Simulation summary

At the r2SCAN+rVV10 level, BH3/H/Si0.5Ge0.5(100)-(2×1) with 1 ML H, i.e. one H per surface dimer atom (adsorbed without dissociation, 0.82/nm²) (remark: one random arrangement of the alloy) shows a shortest bond from adsorbate B to surface Si of 2.23 Å, a shortest bond from adsorbate B to surface H of 1.31 Å and a largest change in B-H bond length on adsorption of 0.033 Å. According to rev-vdW-DF2, adsorbed BBB on Ni/Si-terminated NiSi(111) (remark: the surface itself rearranges) has a shortest bond from adsorbate B to surface Si of 1.99 Å, a shortest bond from adsorbate B to surface Ni of 2.00 Å and a longest B-B bond length within the adsorbate of 1.66 Å.